We ran GW (G0W0 from r²SCAN) on Cd3Mg3Se2Te4 (P3m1) ((0001) biaxial strain, ε = +1%) and found that its calculated minimum direct band gap is 2.081 eV.